Computed values

Cr2CN [Pmmn, #59]; r2SCAN; density ρ: 6.593 g/cm^3; average nearest-neighbor distance: 2.022 Å
Re2Ca3O7 [I4/mmm, #139]; OFR2; average volume per atom: 12.5 Å^3/atom
ReTe2Cl12 [P-1], -2.4% uniaxial strain along [001]; LDA; magnetic moment: 0.20 μB per atom
Ge2Mg2S3Te [Cm, #8]; PBEsol; density ρ: 4.201 g/cm^3; average nearest-neighbor distance: 2.559 Å; a-axis lattice constant: 12.89 Å; lattice parameter b: 3.842 Å; c-axis length: 6.738 Å; lattice angle β of the conventional cell: 98.22 degrees